Simulation summary

Q: What does ωB97X-D3(BJ) give for the gas-phase abstraction SiHCl3 + F → SiCl3 + HF?
A: The d(F–H) of the new bond in the second product is 0.93 Å, the Mayer bond order of the second product's new fluorine–hydrogen bond is 0.97 and the q_Hirshfeld(F) in product 2 is -0.22 e.